O$_3$S$_3$Ti$_4$ (C2, monoclinic) / SevenNet-l3i5 (machine-learned potential) (remark: doubtful: the cell and its end members may not have kept one structure) / energy of mixing from Ti2O3 and Ti2S3 in the Immm structure 75.52 meV/atom